r²SCAN+rVV10 gives the (103) surface of AgInSnS4 [Imma] (remark: may be polar) a γ_surf of 0.75 J m⁻². r²SCAN+rVV10 gives the (110) PbSc₂Te₄ surface [#141] (remark: may be polar) a γ_surf of 0.51 J m⁻².